First-principles data

2H-molybdenum disulphide (#194), P substitutional on S paired with a Nb substitutional on Mo (P_S–Nb_Mo), 2H polytype, at the measured lattice, charge 0, atom: P with 2 Mo at 2.40 Å and 1 Nb at 2.46 Å, part of the defect | r2SCAN | ground-state partial charge on phosphorus from Bader analysis -0.49 e
Ta₂N (ditantalum nitride) (#162), interstitial P (Pᵢ) diffusion, at the rate-limiting saddle point for three-dimensional migration, P adjacent to 6 Ta and 1 N, host N shifted off the lattice sites, while at equilibrium P replaces one N and pushes it out | r2SCAN | QTAIM atomic charge q(P) -1.58 e | P Bader volume 15.3 Å^3
substitutional P on the Ti site in amorphous TiB₂, sample mean, one value per site | r2SCAN (remark: a learned potential made the glass) | Bader effective charge of P, positive for electron loss -0.60 e | Bader atomic volume of P 15.5 Å^3 | magnetic moment of P 0 Bohr magnetons | separation of the phosphorus atom from its closest neighbor 1.97 Å
zinc-blende indium phosphide, S substitutional on P paired with a P-on-In antisite (S_P–P_In), charge +1, atom: P with 3 P at 2.25 Å, part of the defect | r2SCAN | ground-state partial charge on phosphorus from Bader analysis 0.10 e | change in P Bader charge relative to the perfect crystal 0.92 e
hydroxylated wurtzite ZnO(0001), with 5.6 bridging OH per nm², P atom (bonded to 3 H, and to Zn of the surface) of intact adsorbed PH3, coverage 0.92 per nm² | r²SCAN on r²SCAN+rVV10 geometries (remark: the slab has an unscreened polarization field; a bond of the surface opens) | initial-state Bader charge of P (no core hole) 1.55 e | q_Bader(P) with the core hole (hole charge included) 0.38 e | screening electrons gained by the adsorbate with the core hole (Bader count, which overstates charge transfer) 0.32
substitutional P on the Nb site in amorphous Ni₆₀Nb₄₀, sample mean, one value per site | r2SCAN (remark: a learned potential made the glass) | Bader effective charge of P, positive for electron loss -0.88 e | Bader atomic volume of P 16.5 Å^3 | magnetic moment of P 0 Bohr magnetons | separation of the phosphorus atom from its closest neighbor 2.29 Å
P on Ti's site in amorphous Ti38B25N37, mean over sites | r2SCAN (remark: a learned potential made the glass) | Bader effective charge of P, positive for electron loss 0.30 e | Bader atomic volume of P 16.5 Å^3 | magnetic moment of P 0 Bohr magnetons | separation of the phosphorus atom from its closest neighbor 1.75 Å
4H-silicon carbide, P substitutional on Si paired with a Be substitutional on Si (P_Si–Be_Si), 4H polytype, charge -1, on the Si site with 4 C at 1.88 to 1.89 Å and the Si site with 4 C at 1.89 to 1.90 Å, atom: P with 4 C at 1.76 to 1.84 Å, part of the defect | r2SCAN | ground-state partial charge on phosphorus from Bader analysis 2.34 e